DFT results

At the HSE06 level, the (101) surface of Ti3RuZn2 (space group P4/mmm) (8.8 Å film) shows a vacuum work function of 3.76 eV.
At the PBEsol level, the (100) surface plane of Y₃PSb₂ (space group I4/mmm) (6.3 Å thick film) shows a vacuum work function of 3.89 eV.
According to BEEF-vdW, the (100) surface of BaNiRuGe2 (space group I-4m2) (8.1 Å film) has a vacuum work function of 3.62 eV.
At the r2SCAN level, the (110) surface plane of Ta₃VW₄ (space group P4/mmm) (6.7 Å thick film) shows a vacuum work function of 4.82 eV.
At the HSE06 level, the (110) surface plane of Zr₂RuZn (space group P4/mmm) (6.9 Å thick film) shows a vacuum work function of 4.09 eV.
According to PBEsol, the (100) surface plane of Pd₅Sn (space group Cmmm) (8.0 Å thick film) has a vacuum work function of 4.93 eV.
According to HSE06, the (110) surface plane of WMoAl₂ (space group P4mm) (11.4 Å thick film) has a vacuum work function of 4.65 eV.
At the HSE06 level, the (110) surface plane of In₂SbSe (space group P4/mmm) (5.9 Å thick film) (remark: doubtful) shows a vacuum work function of 4.78 eV.
According to PBEsol, the (010) surface plane of TiIr (space group Cmcm) (8.2 Å thick film) has a vacuum work function of 4.45 eV.
At the SG4 level, a thin (0001)-oriented layer of Cu₂Sn₃ (approx. thickness 8 Å, Au instead of the outermost Cu) shows a vacuum work function of 4.17 eV.
According to r2SCAN, the (001) surface plane of ScPd₄Au₅ (space group P1̄) (12.1 Å thick film) has a vacuum work function of 4.94 eV.
At the PBEsol level, the (010) surface plane of WGeAs (space group C2/m) (9.8 Å thick film) shows a vacuum work function of 4.84 eV.
At the r2SCAN level, the (100) surface of Ta4Mo3 (space group C2/m) (5.1 Å film) shows a vacuum work function of 4.23 eV.
At the r2SCAN level, the (001) surface of Rh5CuAl6 (space group Immm) (12.8 Å film) shows a vacuum work function of 4.80 eV.
At the HSE12 level, a thin (100)-oriented layer of ZrCo₂P₂ (~7 Å thick, indexed on the ordered crystal's axes, outermost Co replaced by Cu) (remark: doubtful) shows a vacuum work function of 4.58 eV.
At the r2SCAN level, the (010) surface plane of Au₆Ag₅Ge (space group C2/m) (4.3 Å thick film) shows a vacuum work function of 4.57 eV.
At the PBEsol level, the (100) surface plane of TaPt₂Ni (space group Pmmn) (6.6 Å thick film) shows a vacuum work function of 5.07 eV.
At the PBEsol level, the (001) surface plane of BaAg₄Sb₂ (space group P4₂/mnm) (11.2 Å thick film) shows a vacuum work function of 3.97 eV.
At the r2SCAN level, the (100) surface plane of BaSrAu₄ (space group Immm) (9.5 Å thick film) shows a vacuum work function of 3.23 eV.
At the LDA level, the (110) surface plane of NiCu₂Zn₃ (space group P4/mmm) (3.7 Å thick film) shows a vacuum work function of 4.21 eV.
According to r2SCAN+D3(BJ)+SOC, the (010) surface plane of InGeTe₃ (space group P2₁/m) (6.4 Å thick film) has a vacuum work function of 5.30 eV.
At the r2SCAN level, the (11-20) surface of NiAs-type AlP (space group P63/mmc) (10.7 Å film) shows a vacuum work function of 5.72 eV.
According to rMGGAC, the (100) surface plane of SnSeTe (space group C2/m) (11.6 Å thick film) (remark: doubtful: the cell's symmetry or starting geometry may have kept it from a lower structure) has a vacuum work function of 4.84 eV.
At the HSEsol level, the (100) surface of α-WB (space group I41/amd) (6.2 Å film) shows a vacuum work function of 4.62 eV.
At the HSE06 level, a (110) film of MgAuIn (about 9 Å thick) shows a vacuum work function of 4.09 eV.
According to HSE06, the (010) surface plane of Hf₂TiC₂ (space group C2/m) (9.2 Å thick film) has a vacuum work function of 3.58 eV.
According to mBEEF, the (001) surface of LiRuO3 (space group P21/m) (14.2 Å film) has a vacuum work function of 6.31 eV.
At the rev-vdW-DF2 level, a sheet of VSn2S4Se2 (space group C2/m) (1 layer) shows a vacuum work function of 6.02 eV.
At the HSE06 level, the (112̄0) surface plane of Sc₃Zn₂Ga (space group P3̄m1) (9.3 Å thick film) shows a vacuum work function of 3.95 eV.
At the HSE06 level, a thin (100)-oriented layer of TiNiSi₂ (thickness: approx. 11 Å, indexing: ordered cell) shows a vacuum work function of 4.48 eV.
According to AM05, the (010) surface of Zr5CN4 (space group Immm) (9.1 Å film) has a vacuum work function of 2.12 eV.
According to HSE06, the (001) surface plane of AgAl (space group P2₁/m) (19.9 Å thick film) (remark: doubtful) has a vacuum work function of 4.44 eV.